First-principles data

Within r2SCAN, with independent particles, Ca3AgZn (P2_1/m) is found to have an Im(ñ) of the film at 365 nm of 1.57 and a n (film, λ = 365 nm) of 0.81.
Sc4SiTe3 (Pm-3m) was studied in r2SCAN+rVV10, with independent particles, where its Im(ñ) of the film at 365 nm equals 1.61 and its n (film, λ = 365 nm) equals 2.60.